- trigonal Zr<sub>2</sub>TiN<sub>3</sub> (P-3m1, no. 164), hafnium-for-titanium substitution, on 1 of 4 sublattice sites: PBEsol density of states within about 0.4 eV of the Fermi energy 0.345 states/eV per atom